formula & space group & case & theory & frequency at 50% cumulative lattice thermal conductivity [cm⁻¹] & frequency at 90% cumulative lattice thermal conductivity [cm⁻¹] \\
\hline
monoclinic ZnFe(PO4)2 & #11 & temp. 600 K & r2SCAN+U & 54 & 179 \\